DFT results

Compound & Symmetry & Method & Result \\
\hline
CaSr₂Ba₈ & C2/m & DFT (r2SCAN) & field gradient Vzz (Sr) -0.76 ×10²¹ V/m²; field gradient's asymmetry (Sr) 0.67; quadrupole coupling size (Sr) 5.57 MHz; highest NQR line (Sr) 0.895 MHz; field gradient Vzz (Ca) -0.30 ×10²¹ V/m²; field gradient's asymmetry (Ca) 0.67 \\
CsRbZn2As2 & P-3m1 & r2SCAN+rVV10 shifted to the HSE06 gap & refractive index at long wavelengths 2.82; electronic permittivity 7.93; refractive index at 589 nm 3.15; birefringence at long wavelengths 0.811; birefringence at 589 nm 1.030; onset of direct absorption at 1 per μm 1.14 eV \\